Calculated properties

r2SCAN+rVV10 gives P21/c HfO<sub>2</sub> with 6.25% of the cations replaced by Ti (clamped to the polar phase's (111) plane at +1% biaxial strain, in its own lowest orientation, one quasi-random Hf30Ti2O64 cell) (remark: the monoclinic phase is strongly distorted) a mean q<sub>B</sub>(Ti) of 2.36 e, a mean q<sub>B</sub>(Hf) of 2.73 e and a mean q<sub>B</sub>(O) of -1.36 e. r2SCAN+rVV10 predicts that Ti-doped polar orthorhombic Hf<sub>0.5</sub>Zr<sub>0.5</sub>O<sub>2</sub> (Pca2₁) with Ti on 12.5% of cation sites ((111) film at 0% biaxial strain, one quasi-random Hf14Zr14Ti4O64 cell) has a mean q<sub>B</sub>(Ti) of 2.36 e, a mean q<sub>B</sub>(Hf) of 2.73 e, a mean q<sub>B</sub>(Zr) of 2.69 e and a mean q<sub>B</sub>(O) of -1.33 e. r2SCAN+rVV10 predicts that non-polar orthorhombic (Pbcn) Hf0.5Zr0.5O2 with Ti on 25% of the cation sites (stress-free, one quasi-random Hf12Zr12Ti8O64 cell) has a mean q<sub>B</sub>(Ti) of 2.37 e, a mean q<sub>B</sub>(Hf) of 2.73 e, a mean q<sub>B</sub>(Zr) of 2.70 e and a mean q<sub>B</sub>(O) of -1.31 e. r2SCAN+rVV10 gives Ti-doped polar orthorhombic ZrO<sub>2</sub> (Pca2₁) with Ti on 6.25% of cation sites (clamped to the polar phase's (001) plane at 0% biaxial strain, in its own lowest orientation, one quasi-random Zr30Ti2O64 cell) a mean q<sub>B</sub>(Ti) of 2.35 e, a mean q<sub>B</sub>(Zr) of 2.69 e and a mean q<sub>B</sub>(O) of -1.33 e.